Simulation summary

DFT-PBEsol gives MnPt5 (Cmmm, #65) (under biaxial strain of +1% in the (010) plane) a density of states within about 0.2 eV of the Fermi level of 1.064 states/eV per atom, a spin polarisation near the Fermi level of 22.43 %, a largest spin moment on one atom of 3.734 μB, an energy relative to the unstrained cell of 2.852 meV/atom and a mean in-plane stress, positive in tension of 3.001 GPa. DFT-r2SCAN predicts that TiW3 (C2/m, #12) has a volume of 15.8 Å³ per atom. PET-MAD-S 1.6 (machine-learned potential) predicts that Ca2Li3 (P-3m1) has a volume of 30.8 Å³ per atom. optB88-vdW predicts that Pb4GeSe3Te2 (R3m) (remark: doubtful: the cells may differ in a second way, such as a distortion that only some of them made, so their differences needn't come from the stated change) has a calculated band gap of 0.33 eV. DFT-PBEsol gives Al3CoGa2Nb3 (P-62m, #189) (constrained to the Nb3CoAl3Si2 lattice) a density of states within about 0.2 eV of the Fermi level of 0.950 states/eV per atom, a spin polarisation near the Fermi level of -8.36 % and a largest spin moment on one atom of 0.362 μB. Experimentally, BaPtSi3 (I4mm) has an electron–phonon coupling constant of 0.5 (BaNiSn3 type, by McMillan's formula, assuming mu* = 0.13). DFT-r2SCAN gives BaPtSi3 (I4mm, #107) a resistivity from phonons at 300 K (in the basal plane) of 23.07 μΩ cm, a resistivity from phonons at 300 K (along c) of 39.17 μΩ cm, an electron-phonon coupling constant λ of 0.535 and an electrons' mean free path at 300 K of 6.766 nm. TASK predicts that Li2ThPbSe4 (P2/m) has a hole mass (harmonic mean over directions) of 0.715 m_e. DFT-HSE06 predicts that InGaSSe2 (Cc) (-1% biaxial strain in the (010) plane) has a calculated band gap of 2.11 eV. optPBE-vdW gives YPdHgGe2 (F222) a volume of 20.5 Å³ per atom. r²SCANh gives Cl6KPb2Tl (R3, #146) a calculated band gap of 4.07 eV. HISS gives Mg5O2Te3 (I-4m2) a volume of 22.3 Å³ per atom. DFT (LDA) gives CaSiF6 (Fm-3m) (on the lattice of CaTiF6) a static permittivity of 6.0.